DFT results

compound & space group & system & theory & result & measured \\
\hline
IrGe & Pnma, orthorhombic & - & DFT (PBEsol) & reflectance at 589 nm 43.29 %; extinction coefficient at 589 nm 2.151; refractive index at 193 nm 2.222; extinction coefficient at 193 nm 2.525 & - \\
scandium nitride & P4_2/mnm, tetragonal & - & G0W0+BSE & reflectance at 589 nm 19.32 %; refractive index at 589 nm 2.569 & ScN (Fm-3m): refractive index 2.46 \\
Ta4CoNi & Cmme, orthorhombic & 1/1 superlattice & DFT (LDA) & reflectance at 589 nm 58.58 %; refractive index at 589 nm 3.227; extinction coefficient at 589 nm 3.647; refractive index at 193 nm 1.463; extinction coefficient at 193 nm 2.387 & - \\
ordered IrSn0.5Ge0.5 & P-3m1, trigonal & 2/2 superlattice & DFT (r2SCAN) & reflectance at 589 nm 62.68 %; refractive index at 589 nm 2.112; extinction coefficient at 589 nm 3.599; refractive index at 193 nm 1.888; extinction coefficient at 193 nm 2.682 & - \\
TaTiW2 & Pmma, orthorhombic & 2/2 superlattice & DFT (r2SCAN) & reflectance at 589 nm 44.87 %; refractive index at 589 nm 2.669; extinction coefficient at 589 nm 2.430; refractive index at 193 nm 1.239; extinction coefficient at 193 nm 3.099 & - \\
rutile germanium dioxide & P4_2/mnm, tetragonal & - & HSE06+BSE & reflectance at 589 nm 11.30 %; refractive index at 589 nm 2.013 & refractive index 2.05 (tetragonal, rutile) \\
AgAuO2 & P2/m, monoclinic & 1/1 superlattice & rev-vdW-DF2 & reflectance at 589 nm 39.99 %; refractive index at 589 nm 2.604; extinction coefficient at 589 nm 2.090; refractive index at 193 nm 1.628; extinction coefficient at 193 nm 1.345 & - \\
cubic LaAlO3 & Pm-3m & - & GW (G0W0 from HSE06) & reflectance at 589 nm 11.32 %; refractive index at 589 nm 2.014; extinction coefficient at 589 nm 0.000 & LaAlO3 (phase not stated): refractive index 4.98 (at 299792 nm, at 1 THz) \\
W3Pb & Pm-3n & - & optPBE-vdW & reflectance at 589 nm 57.46 %; refractive index at 589 nm 4.760; extinction coefficient at 589 nm 3.403; refractive index at 193 nm 2.081; extinction coefficient at 193 nm 2.838 & - \\
LaCePt8 & P4/mmm & 1 + 1 superlattice & DFT (LDA) & reflectance at 589 nm 59.07 %; extinction coefficient at 589 nm 3.747; refractive index at 193 nm 1.295; extinction coefficient at 193 nm 1.952 & - \\
Ru2Ni4Al2C & P4/mmm & - & DFT (PBEsol) & reflectance at 589 nm 56.96 %; refractive index at 589 nm 2.657; extinction coefficient at 589 nm 3.364; refractive index at 193 nm 2.148; extinction coefficient at 193 nm 1.930 & - \\
ScTiGe & P4/nmm, tetragonal & - & DFT (PBEsol) & reflectance at 589 nm 54.97 %; refractive index at 589 nm 3.495; extinction coefficient at 589 nm 3.292; refractive index at 193 nm 1.701; extinction coefficient at 193 nm 2.349 & - \\
Mo2RhNi & Pmmn, orthorhombic & - & DFT (PBEsol) & reflectance at 589 nm 62.34 %; refractive index at 589 nm 4.492; extinction coefficient at 589 nm 4.189; refractive index at 193 nm 1.003; extinction coefficient at 193 nm 2.748 & - \\
Al4N2PAs & Amm2, orthorhombic & - & DFT (PBEsol) & reflectance at 589 nm 22.22 %; refractive index at 589 nm 2.742; extinction coefficient at 589 nm 0.315; refractive index at 193 nm 2.244; extinction coefficient at 193 nm 2.437 & - \\
AgCuCdSnSe2S2 & P-4 & 2 + 2 superlattice & DFT (PBEsol) & reflectance at 589 nm 22.34 %; refractive index at 589 nm 2.548; extinction coefficient at 589 nm 0.731; refractive index at 193 nm 1.937; extinction coefficient at 193 nm 1.953 & - \\
HgCu2SbSe4 & I-42m, tetragonal & - & DFT (PBEsol) & reflectance at 589 nm 38.87 %; refractive index at 589 nm 3.207; extinction coefficient at 589 nm 1.812; refractive index at 193 nm 1.553; extinction coefficient at 193 nm 1.837 & - \\
Cd2Ti4SiC & P2/c & 2 + 2 superlattice & DFT (r2SCAN) & reflectance at 589 nm 49.94 %; refractive index at 589 nm 2.989; extinction coefficient at 589 nm 2.824; refractive index at 193 nm 1.198; extinction coefficient at 193 nm 2.268 & - \\
Y2BiO2 & I4/mmm & - & mBEEF & reflectance at 589 nm 1.689 %; refractive index at 193 nm 1.434; extinction coefficient at 193 nm 1.307 & - \\
ordered Ba0.5Sr0.5AuAs & P-6m2, hexagonal & 2/2 superlattice & optPBE-vdW & reflectance at 589 nm 50.44 %; refractive index at 589 nm 4.209; extinction coefficient at 589 nm 2.615; refractive index at 193 nm 1.577; extinction coefficient at 193 nm 1.717 & - \\
RuIrNi4Al2C & P4mm, tetragonal & 1/1 superlattice & SCAN+rVV10 & reflectance at 589 nm 57.85 %; refractive index at 589 nm 2.635; extinction coefficient at 589 nm 3.434; refractive index at 193 nm 2.104; extinction coefficient at 193 nm 1.635 & - \\
Hg3ZnSeSTe2 & P3m1 & 1 + 1 superlattice & SCAN & reflectance at 589 nm 30.61 %; refractive index at 589 nm 3.331; extinction coefficient at 589 nm 0.667; refractive index at 193 nm 1.758; extinction coefficient at 193 nm 2.044 & - \\
ordered Mg2Zn0.5Hg0.5As2 & P3m1, trigonal & 2/2 superlattice & DFT (PBEsol) & reflectance at 589 nm 45.48 %; refractive index at 589 nm 4.598; extinction coefficient at 589 nm 1.547; refractive index at 193 nm 0.861; extinction coefficient at 193 nm 2.337 & - \\